Calculated properties

[HSE] CoLaGeP in P4/nmm: calculated electronic band gap = 0.00 eV
[HSE] AlIrBe₄ in F4̄3m: formation energy from the elements = -0.69 eV/atom
[DFT-LDA] HfTiInGa in P4mm (remark: doubtful: it includes the strain energy of another functional's geometry): formation energy from the elements = -0.37 eV/atom
[r²SCAN] ordered ZnS₀.₂₅Se₀.₇₅ in I4̄2m: direction-averaged hole mass mh (harmonic mean) = 0.309 m_e
[GGA-PBEsol] GaNiIrLi in F4̄3m: electronic DOS in a window of about ±0.4 eV centered on the Fermi energy = 0.380 states/eV per atom
[GGA-PBEsol] ordered Sr₀.₅Ca₀.₅NbO₃ in P4/mmm, 2/2 superlattice: cell volume per atom = 12.8 Å³/atom
[SOGGA] AgAuIn4 in P-6m2, 1 + 1 superlattice: electronic DOS in a window of about ±0.4 eV centered on the Fermi energy = 0.356 states/eV per atom
[GGA-PBEsol] FeCoYSiGe in Pmn2₁, 2/2 superlattice: cell volume per atom = 14.9 Å³/atom